- amorphous InGaZnO4 of low density (5.53 g/cm³), O atom (neighbours Ga at 1.91 Å (which has 3 O), Zn at 1.95 Å (3 O), Zn at 2.06 Å (4 O), Zn at 2.14 Å (4 O); 2.7 Å from the defect) at an O vacancy (charge +1; the missing O was bonded to 2 Ga and 3 Zn; nearest metals Ga at 1.6 Å, Zn at 2.3 Å, Zn at 2.4 Å, Ga at 2.4 Å and Zn at 2.4 Å): HSE06 on r2SCAN geometries (remark: a learned potential made the glass; this form is never the stable one in HSE06) N_s↑ − N_s↓ in the atom's PAW sphere 0.010 electrons, p component of the local spin magnetization in the PAW sphere 0.065 electrons
- non-crystalline In-Zn oxide of metal composition In:Zn = 1:2, Zn atom (neighbours O at 1.92, 1.96, 1.96 and 2.07 Å; H at 1.79 Å; nearest metal Zn at 2.93 Å; 1.79 Å from the defect) at interstitial H (charge 0; as H on metal; nearest metals Zn at 1.7 Å, Zn at 1.8 Å, In at 2.3 Å, In at 2.7 Å and Zn at 3.5 Å): r2SCAN meta-GGA (remark: a learned potential made the glass; this form is never the stable one in HSE06) N_s↑ − N_s↓ in the atom's PAW sphere -0.009 electrons, p component of the local spin magnetization in the PAW sphere -0.007 electrons, on-site d spin population (PAW sphere) 0.063 electrons
- amorphous In-Zn oxide (In:Zn = 1:5), In atom (neighbours O at 2.11, 2.12 and 2.18 Å; nearest metal Zn at 2.85 Å; 1.72 Å from the defect) with the most spin in its sphere at an O vacancy holding one H (charge 0; as H on metal; the missing O was bonded to 1 In and 2 Zn; nearest metals In at 1.7 Å, Zn at 2.2 Å, Zn at 2.5 Å, Zn at 2.6 Å and Zn at 3.1 Å): LAK on r2SCAN geometries (remark: a learned potential made the glass; this form is never the stable one in HSE06) N_s↑ − N_s↓ in the atom's PAW sphere 0.146 electrons, p component of the local spin magnetization in the PAW sphere 0.108 electrons, on-site d spin population (PAW sphere) -0.006 electrons
- amorphous mixed oxide of indium, gallium and zinc in the atomic proportions 5:1:3, Zn atom (neighbours O at 1.86, 1.88 and 2.05 Å; nearest metal Zn at 2.95 Å; 2.16 Å from the defect) at an O vacancy (charge +1; the missing O was bonded to 1 Ga and 2 Zn; nearest metals Ga at 1.8 Å, Zn at 2.0 Å, Zn at 2.2 Å, In at 2.9 Å and Ga at 3.4 Å): HSE06 on r2SCAN geometries (remark: a learned potential made the glass; this form is never the stable one in HSE06) N_s↑ − N_s↓ in the atom's PAW sphere 0.004 electrons, p component of the local spin magnetization in the PAW sphere 0.012 electrons, on-site d spin population (PAW sphere) 0.008 electrons
- amorphous mixed oxide of indium, gallium and zinc in the atomic proportions 2:1:2, Zn atom (neighbours O at 2.03, 2.05, 2.06 and 2.09 Å; nearest metal In at 2.97 Å; 2.15 Å from the defect) at an O vacancy (charge +1; the missing O was bonded to 2 Ga and 1 Zn; nearest metals Ga at 1.6 Å, Zn at 2.2 Å, Ga at 2.7 Å, Zn at 2.9 Å and Ga at 3.4 Å): LAK on r2SCAN geometries (remark: a learned potential made the glass; this form is never the stable one in HSE06) N_s↑ − N_s↓ in the atom's PAW sphere 0.007 electrons, p component of the local spin magnetization in the PAW sphere 0.012 electrons, on-site d spin population (PAW sphere) 0.015 electrons
- amorphous mixed oxide of indium, gallium and zinc in the atomic proportions 4:1:1, Zn atom (neighbours O at 1.91, 1.94, 2.05 and 2.08 Å; H at 1.99 Å; nearest metal In at 2.99 Å; 1.99 Å from the defect) at interstitial H (charge 0; as H on metal; nearest metals Zn at 2.0 Å, In at 2.2 Å, Zn at 2.6 Å, In at 2.8 Å and In at 3.1 Å): r2SCAN meta-GGA (remark: a learned potential made the glass; the structure isn't a minimum in HSE06; this form is never the stable one in HSE06) N_s↑ − N_s↓ in the atom's PAW sphere -0.010 electrons, p component of the local spin magnetization in the PAW sphere -0.006 electrons, on-site d spin population (PAW sphere) 0.036 electrons
- amorphous Ga2O3, Ga atom (neighbours O at 1.85, 1.86, 1.88 and 1.90 Å; nearest metal Ga at 2.85 Å; 1.86 Å from the defect) at an O vacancy (charge +1; the missing O was bonded to 3 Ga; nearest metals Ga at 1.7 Å, Ga at 1.9 Å, Ga at 2.0 Å, Ga at 3.1 Å and Ga at 3.4 Å): HSE06 on r2SCAN geometries (remark: a learned potential made the glass; this form is never the stable one in HSE06) N_s↑ − N_s↓ in the atom's PAW sphere 0.012 electrons, p component of the local spin magnetization in the PAW sphere 0.011 electrons, on-site d spin population (PAW sphere) 0.008 electrons
- amorphous mixed oxide of indium, gallium and zinc in the atomic proportions 1:1:2, In atom (neighbours O at 2.03, 2.06, 2.13 and 2.14 Å; nearest metal Zn at 3.12 Å; 2.73 Å from the defect) at an O vacancy (charge +1; the missing O was bonded to 3 In and 1 Zn; nearest metals Zn at 1.9 Å, In at 2.1 Å, In at 2.4 Å, In at 2.7 Å and Zn at 3.6 Å): LAK on r2SCAN geometries (remark: a learned potential made the glass; it may ionize in a larger cell; this form is never the stable one in HSE06) N_s↑ − N_s↓ in the atom's PAW sphere 0.004 electrons, p component of the local spin magnetization in the PAW sphere -0.002 electrons, on-site d spin population (PAW sphere) 0.001 electrons
- non-crystalline Ga-Zn oxide of metal composition Ga:Zn = 5:1, Ga atom (neighbours O at 1.86, 1.86, 1.88 and 1.89 Å; nearest metal Ga at 2.94 Å; 4.07 Å from the defect) at an O vacancy holding two H (charge +1; as one H on metal and a hydroxyl; the missing O was bonded to 3 Ga; nearest metals Ga at 1.8 Å, Ga at 1.9 Å, Ga at 2.3 Å, Zn at 2.8 Å and Ga at 3.0 Å): r2SCAN meta-GGA (remark: a learned potential made the glass; this form is never the stable one in HSE06) N_s↑ − N_s↓ in the atom's PAW sphere 0.002 electrons, p component of the local spin magnetization in the PAW sphere 0.000 electrons, on-site d spin population (PAW sphere) 0.000 electrons
- amorphous mixed oxide of indium, gallium and zinc in the atomic proportions 1:2:1, O atom (neighbours Ga at 1.84 Å (which has 4 O), Ga at 1.96 Å (3 O), Zn at 2.10 Å (4 O), Ga at 2.33 Å (5 O); 2.71 Å from the defect) at an O vacancy (charge +1; the missing O was bonded to 1 In and 2 Ga; nearest metals Ga at 1.7 Å, In at 2.7 Å, Ga at 2.9 Å, Ga at 3.0 Å and Zn at 3.1 Å): LAK on r2SCAN geometries (remark: a learned potential made the glass; this form is never the stable one in HSE06) N_s↑ − N_s↓ in the atom's PAW sphere 0.006 electrons, p component of the local spin magnetization in the PAW sphere 0.051 electrons
- amorphous mixed oxide of indium, gallium and zinc in the atomic proportions 2:2:1, Ga atom (neighbours O at 1.82, 1.83, 1.88 and 1.92 Å; nearest metal Ga at 3.08 Å; 2.44 Å from the defect) at interstitial H (charge 0; as H on metal; nearest metals In at 2.3 Å, Ga at 2.3 Å, In at 2.4 Å, Ga at 2.4 Å and Ga at 2.9 Å): LAK on r2SCAN geometries (remark: a learned potential made the glass; this form is never the stable one in HSE06) N_s↑ − N_s↓ in the atom's PAW sphere -0.003 electrons, p component of the local spin magnetization in the PAW sphere -0.005 electrons, on-site d spin population (PAW sphere) -0.001 electrons
- amorphous Ga-Zn oxide (Ga:Zn = 2:1), Ga atom (neighbours O at 1.82, 1.83, 1.84 and 1.90 Å; nearest metal Ga at 3.05 Å; 4.78 Å from the defect) at an O vacancy holding one H (charge 0; as H on metal; the missing O was bonded to 3 Ga; nearest metals Ga at 1.6 Å, Ga at 1.9 Å, Ga at 2.1 Å, Ga at 3.6 Å and Ga at 3.6 Å): r2SCAN meta-GGA (remark: a learned potential made the glass; this form is never the stable one in HSE06) N_s↑ − N_s↓ in the atom's PAW sphere 0.004 electrons, p component of the local spin magnetization in the PAW sphere 0.002 electrons, on-site d spin population (PAW sphere) 0.001 electrons
- amorphous mixed oxide of indium, gallium and zinc in the atomic proportions 1:3:6, Zn atom (neighbours O at 1.93, 1.95, 1.99 and 2.03 Å; nearest metal Zn at 2.75 Å; 4.84 Å from the defect) at an O vacancy (charge +1; the missing O was bonded to 4 Zn; nearest metals Zn at 1.9 Å, Zn at 2.0 Å, Zn at 2.8 Å, Zn at 2.9 Å and Zn at 3.2 Å): LAK on r2SCAN geometries (remark: a learned potential made the glass; this form is never the stable one in HSE06) N_s↑ − N_s↓ in the atom's PAW sphere 0.002 electrons, p component of the local spin magnetization in the PAW sphere 0.002 electrons, on-site d spin population (PAW sphere) 0.001 electrons
- amorphous mixed oxide of indium, gallium and zinc in the atomic proportions 2:3:1, Ga atom (neighbours O at 1.82, 1.83, 1.88 and 1.91 Å; H at 2.19 Å; nearest metal Ga at 3.06 Å; 2.19 Å from the defect) at interstitial H (charge 0; as H on metal; nearest metals Zn at 1.8 Å, Ga at 2.2 Å, In at 2.5 Å, Ga at 3.2 Å and Ga at 3.4 Å): r2SCAN meta-GGA (remark: a learned potential made the glass; the structure isn't a minimum in HSE06; this form is never the stable one in HSE06) N_s↑ − N_s↓ in the atom's PAW sphere -0.004 electrons, p component of the local spin magnetization in the PAW sphere -0.002 electrons, on-site d spin population (PAW sphere) 0.007 electrons
- amorphous In-Ga-Zn oxide (In:Ga:Zn = 1:4:1), Ga atom (neighbours O at 1.83, 1.85, 1.85 and 1.86 Å; nearest metal Ga at 3.12 Å; 4.41 Å from the defect) at an O vacancy (charge +1; the missing O was bonded to 1 In and 2 Ga; nearest metals Ga at 1.7 Å, Ga at 2.2 Å, In at 2.5 Å, Ga at 3.1 Å and Ga at 3.4 Å): r2SCAN meta-GGA (remark: a learned potential made the glass; this form is never the stable one in HSE06) N_s↑ − N_s↓ in the atom's PAW sphere 0.003 electrons, p component of the local spin magnetization in the PAW sphere 0.004 electrons, on-site d spin population (PAW sphere) 0.001 electrons
- non-crystalline In-Zn oxide of metal composition In:Zn = 1:1, In atom (neighbours O at 2.01, 2.07, 2.11 and 2.14 Å; nearest metal In at 3.14 Å; 2.53 Å from the defect) at an O vacancy (charge +1; the missing O was bonded to 3 In and 1 Zn; nearest metals In at 2.1 Å, In at 2.5 Å, Zn at 2.6 Å, In at 2.9 Å and Zn at 3.4 Å): LAK on r2SCAN geometries (remark: a learned potential made the glass; it may ionize in a larger cell; this form is never the stable one in HSE06) N_s↑ − N_s↓ in the atom's PAW sphere 0.007 electrons, p component of the local spin magnetization in the PAW sphere 0.005 electrons, on-site d spin population (PAW sphere) 0.006 electrons
- amorphous Ga-Zn oxide (Ga:Zn = 1:1), Ga atom (neighbours O at 1.88, 1.88 and 1.89 Å; nearest metal Zn at 2.94 Å; 1.81 Å from the defect) with the most spin in its sphere at an O vacancy (charge +1; the missing O was bonded to 2 Ga and 1 Zn; nearest metals Ga at 1.8 Å, Zn at 2.5 Å, Ga at 2.7 Å, Zn at 3.6 Å and Ga at 3.7 Å): r2SCAN meta-GGA (remark: a learned potential made the glass; this form is never the stable one in HSE06) N_s↑ − N_s↓ in the atom's PAW sphere 0.177 electrons, p component of the local spin magnetization in the PAW sphere 0.131 electrons, on-site d spin population (PAW sphere) -0.001 electrons
- amorphous mixed oxide of indium, gallium and zinc in the atomic proportions 5:1:6, Zn atom (neighbours O at 1.98, 2.03, 2.08, 2.15 and 2.49 Å; nearest metal Zn at 2.91 Å; 3.92 Å from the defect) at an O vacancy (charge +1; the missing O was bonded to 1 In, 1 Ga and 2 Zn; nearest metals Ga at 1.6 Å, In at 2.1 Å, Zn at 2.2 Å, Zn at 2.9 Å and Zn at 2.9 Å): r2SCAN meta-GGA (remark: a learned potential made the glass; it may ionize in a larger cell; this form is never the stable one in HSE06) N_s↑ − N_s↓ in the atom's PAW sphere 0.004 electrons, p component of the local spin magnetization in the PAW sphere 0.003 electrons, on-site d spin population (PAW sphere) 0.003 electrons
- amorphous Ga-Zn oxide (Ga:Zn = 1:2), Zn atom (neighbours O at 1.86, 1.96 and 2.13 Å; nearest metal Zn at 2.51 Å; 2.03 Å from the defect) with the most spin in its sphere at an O vacancy (charge +1; the missing O was bonded to 1 Ga and 3 Zn; nearest metals Zn at 2.0 Å, Zn at 2.1 Å, Zn at 2.3 Å, Zn at 3.0 Å and Ga at 3.0 Å): LAK on r2SCAN geometries (remark: a learned potential made the glass; this form is never the stable one in HSE06) N_s↑ − N_s↓ in the atom's PAW sphere 0.065 electrons, p component of the local spin magnetization in the PAW sphere 0.066 electrons, on-site d spin population (PAW sphere) -0.002 electrons
- amorphous mixed oxide of indium, gallium and zinc in the atomic proportions 1:3:2, Zn atom (neighbours O at 1.95, 1.97, 2.05 and 2.43 Å; nearest metal Ga at 2.70 Å; 1.87 Å from the defect) at an O vacancy holding one H (charge 0; as H on metal; the missing O was bonded to 2 Ga and 1 Zn; nearest metals Ga at 1.7 Å, Zn at 1.9 Å, Ga at 1.9 Å, Ga at 2.9 Å and Zn at 3.5 Å): LAK on r2SCAN geometries (remark: a learned potential made the glass; this form is never the stable one in HSE06) N_s↑ − N_s↓ in the atom's PAW sphere 0.036 electrons, p component of the local spin magnetization in the PAW sphere 0.050 electrons, on-site d spin population (PAW sphere) 0.017 electrons
- amorphous In-Ga oxide (In:Ga = 1:1), Ga atom (neighbours O at 1.84, 1.88, 1.90 and 2.08 Å; nearest metal Ga at 2.85 Å; 2.0 Å from the defect) at an O vacancy (charge +1; the missing O was bonded to 1 In and 2 Ga; nearest metals Ga at 1.7 Å, Ga at 2.0 Å, In at 2.3 Å, In at 3.5 Å and In at 3.5 Å): LAK on r2SCAN geometries (remark: a learned potential made the glass; this form is never the stable one in HSE06) N_s↑ − N_s↓ in the atom's PAW sphere 0.040 electrons, p component of the local spin magnetization in the PAW sphere 0.045 electrons, on-site d spin population (PAW sphere) 0.011 electrons
- non-crystalline In-Zn oxide of metal composition In:Zn = 1:3, O atom (neighbours In at 2.15 Å (which has 5 O), In at 2.21 Å (5 O), In at 2.23 Å (6 O), In at 2.24 Å (6 O); 3.13 Å from the defect) at an O vacancy (charge +1; the missing O was bonded to 2 In and 2 Zn; nearest metals Zn at 1.8 Å, In at 2.1 Å, Zn at 2.2 Å, In at 2.9 Å and Zn at 3.0 Å): HSE06 on r2SCAN geometries (remark: a learned potential made the glass; it may ionize in a larger cell; this form is never the stable one in HSE06) N_s↑ − N_s↓ in the atom's PAW sphere 0.007 electrons, p component of the local spin magnetization in the PAW sphere 0.051 electrons
- non-crystalline In-Ga oxide of metal composition In:Ga = 1:2, Ga atom (neighbours O at 1.82, 1.88, 1.90 and 1.93 Å; H at 2.04 Å; nearest metal Ga at 2.87 Å; 2.04 Å from the defect) at interstitial H (charge 0; as H on metal; nearest metals Ga at 2.0 Å, Ga at 2.7 Å, Ga at 2.8 Å, Ga at 3.0 Å and Ga at 3.1 Å): r2SCAN meta-GGA (remark: a learned potential made the glass; this form is never the stable one in HSE06) N_s↑ − N_s↓ in the atom's PAW sphere -0.006 electrons, p component of the local spin magnetization in the PAW sphere 0.005 electrons, on-site d spin population (PAW sphere) 0.019 electrons